| crystal | space group | system | functional | elastic Debye temperature [K] | experimental value |
|---|---|---|---|---|---|
| Cs₂Pb₂O₃ | R3̄m, rhombohedral | - | GAM | 156.2 | - |
| PbSi₄GeC₄ | Cm, monoclinic | - | DFT-PBEsol | 544.7 | - |
| Cd₅ZnS₅Se | P3m1, trigonal | - | DFT-PBEsol | 224.3 | - |
| GaAl2As3 | C2221 | - | PET-OMat-S (machine-learned potential) | 360.0 | - |
| CuAu-ordered InCuS₂ | P4̄m2, tetragonal | - | DFT-PBEsol | 284.9 | InCuS2 (chalcopyrite, I-42d): Debye temperature 264 K |
| TiV₂Cu | F4̄3m, cubic | - | DFT-PBEsol | 400.2 | - |
| NaLaTi2O6 | R3 | - | DFT-r2SCAN | 529.8 | - |
| ordered In₀.₂₅Al₀.₇₅As₀.₇₅Sb₀.₂₅ | P3m1, trigonal | - | BEEF-vdW | 301.9 | - |
| Zr₂ZnGa₅ | Cmmm, orthorhombic | - | DFT-PBEsol | 408.9 | - |
| LiIn₂BiI₆ | R3, rhombohedral | - | DFT-PBEsol | 97.32 | - |
| BeZnB | F4̄3m, cubic | - | DFT-PBEsol | 677.7 | - |
| MgPbS₂ | P6₃mc, hexagonal | - | DFT (LDA) | 187.6 | - |
| LaYCdZn | P4mm | - | DFT-PBEsol | 209.6 | - |
| LaYPd₂ | Fm3̄m, cubic | - | DFT-PBEsol | 197.3 | - |
| ordered Sn₀.₂Ge₀.₁Si₀.₇ | Imm2, orthorhombic | - | PET-OMAD-S (machine-learned potential) | 364.0 | - |
| RuSbAs | P21/c | - | DFT-PBEsol | 275.7 | - |
| Sr₃Li₂Mg₂P₄ | P3̄m1, trigonal | - | DFT-PBEsol | 426.7 | - |
| Sr₄ZnCuO₆ | C2/m, monoclinic | - | DFT-PBEsol | 428.4 | - |
| NaSe₂F₂ | C2/m, monoclinic | - | DFT-HSE06 | 222.0 | - |
| SrZnOTe | P6₃mc, hexagonal | - | DFT-PBEsol | 254.0 | - |
| Mg2TaN3 | C2/m | - | PET-MAD-S 1.6+D3(BJ) (machine-learned potential) | 691.0 | - |
| RhCu₅ | Cmmm, orthorhombic | - | DFT-HSE06 | 323.0 | - |
| BaInSb | P3m1, trigonal | - | DFT-PBEsol | 163.7 | - |
| ordered RbIBr₀.₅Cl₀.₅ | Cm, monoclinic | superlattice period 1 + 1 | DFT-PBEsol | 100.6 | - |